Crystal & Space group & Theory & Calculated bandgap [eV] \\
\hline
Sn$_4$Si$_5$Ge & No. 44 & PBEsol & 0.00 \\